Computed values

zinc blende aluminum phosphide (F-43m, No. 216), point defect Zn_i | DD-RSH-CAM (remark: this charge state isn't settled) | closest zinc–phosphorus distance, charge state +2: 2.39 Å | closest zinc–phosphorus distance, charge state +1: 2.42 Å | closest zinc–aluminum distance, charge state 0: 2.51 Å